Simulation summary

| Crystal | Space group | System | Theory | Result |
|---|---|---|---|---|
| Hf3Te2 | I4/mmm | Ir substituting for Hf (10-fold site), 1 in 15 | optB88-vdW | substitution energy E_sub -0.13 eV |
| rhenium ditelluride(001) slab | Pa-3 | 13.1-Å-thick slab | r2SCAN | density of electronic states g(E) within roughly 0.2 eV on either side of the Fermi level 0.514 states/eV per atom |